First-principles data

DFT (r2SCAN) run on CaYAgZn (space group P4mm), (110) surface, ending in CaYAgZn over CaYAgZn finished: outer atoms move out from slab middle (Ca) = 0.12 Å, outer atoms move out from slab middle (Y) = -0.03 Å, outer atoms move out from slab middle (Ag) = -0.24 Å, outer atoms move out from slab middle (Zn) = -0.14 Å